an O vacancy with added N near the interface of amorphous Al2O3 on bixbyite In2O3(001) (0.0 Å into the bixbyite In2O3 from interface 1) was studied in HISS (remark: one site in one model; includes a wider rearrangement of the stack; not checked against measurements), where its ΔEr (exothermic if negative) for passivation with N2 molecules as the atom source or sink, at εF = midgap of In2O3 (bixbyite) equals 2.00 eV and its passivation reaction energy (negative if exothermic) from NH3, releasing 3/2 H2 (Fermi level at mid-gap of bixbyite In2O3) equals 3.23 eV.

Within r2SCAN meta-GGA, F_C in cubic diamond (C) (net magnetization 2 μB (q = -1), 1 μB (q = -2)) (remark: one charge would lose its carrier to a band; such values missed their lab check) is found to have a Franck–Condon energy EFC in final charge state -1, from the ground-state geometry of initial charge state -2 of 0.09 eV, a dimensionless Huang–Rhys coupling constant S for the defect relaxing in charge state -1 from its charge -2 geometry of 1.6, an effective phonon energy ħΩ in charge state -1, along the -1/-2 configuration coordinate of 58 meV, a Franck–Condon energy EFC in final charge state -2, from the ground-state geometry of initial charge state -1 of 0.09 eV, a dimensionless Huang–Rhys coupling constant S for the defect relaxing in charge state -2 from its charge -1 geometry of 1.4 and an effective phonon energy ħΩ in charge state -2, along the -1/-2 configuration coordinate of 62 meV.